DFT results

formula; symmetry; case; measured; theory; remark; result
2H-silicon carbide; P63mc; +0.5% biaxial strain in the (0001) plane; unstrained SiC (2H, P63mc): band gap = 3.3 eV (indirect); PBE0@PBE; -; theoretical VBM–CBM gap 3.92 eV
scheelite SrWO4; I41/a; at 4 GPa; -; PET-OMAD-S (machine-learned potential); -; atomic volume 13.7 Å³ per atom
L10 NiZn; P4/mmm; +1% biaxial strain in the (001) plane; -; PBE; without LO-TO splitting; maximum zone-center phonon frequency (no LO-TO splitting) 246 cm-1
HfZr2S6; P-3m1; +2.25% shear strain between [1-100] and [11-20]; -; PET-MAD-S 1.6+D3(BJ) (machine-learned potential); -; "strain energy per atom 1.983 meV/atom; shearing stress (τ) 1.262 GPa"